Calculated properties

Q: What does PBEsol give for a (11-20) slab of AgCu4Al3 [P3m1] (6.8 Å film)?
A: The specific surface energy is 1.24 J/m2.